First-principles data

We ran r2SCAN+rVV10 on a short-circuited Pt(111)/wurtzite Al₀.₆₇Sc₀.₃₃N(0001)/Pt(111) capacitor (8 cation planes thick, ordered alloy with zigzag chains of the rarer cation, fcc Pt strained to fit the film, abrupt single-domain model, polarized from bottom to top, with one added H atom in the layer of cation plane 2 from the bottom, one per 55 Å², neutral cell) (remark: not checked against measurements) and found that its nearest-neighbour Sc distance of the extra H after relaxation is 2.20 Å, its nearest-neighbour N distance of the extra H after relaxation is 1.03 Å and its nearest-neighbour Al distance of the extra H after relaxation is 2.14 Å.